With r²SCAN+rVV10, we obtain for the reaction O-H* + SiMe2Cl2 → O-SiMe2Cl* + HCl (SiMe2Cl2 = dichlorodimethylsilane) on amorphous SiO2 with 4.1×10¹⁴ OH/cm² (lateral cell area: 1.45 nm²) (remark: one patch of a glass that a learned potential made; the reference surface relaxed to a lower form; the slab has a lower form) a Bader charge of the reacting O atom at the transition state of -1.54 e, a Bader charge of the reacting H atom at the transition state of 0.67 e, a Bader charge of the reacting Si atom at the transition state of 2.94 e and a Bader charge of the reacting Cl atom at the transition state of -0.77 e.
Calculations on the reaction OH* + benzotriazole → C6H4N3* + H2O on amorphous HfO2 with 6.7×10¹⁴ OH/cm² (lateral cell area: 1.19 nm²) with r²SCAN+rVV10 (remark: one patch of a glass that a learned potential made; other bonds change too) yield a Bader charge of the reacting O atom at the transition state of -1.31 e and a Bader charge of the reacting H atom at the transition state of 0.63 e.
Calculations on the reaction O-H* + InCp → O-In* + CpH (InCp = (cyclopentadienyl)indium) on amorphous Al2O3 with 7.2×10¹⁴ OH/cm² (lateral cell area: 1.11 nm²) with r²SCAN+rVV10 (remark: one patch of a glass that a learned potential made; the slab has a lower form) yield a Bader charge of the reacting O atom at the transition state of -1.56 e, a Bader charge of the reacting H atom at the transition state of 0.45 e and a Bader charge of the reacting In atom at the transition state of 0.70 e.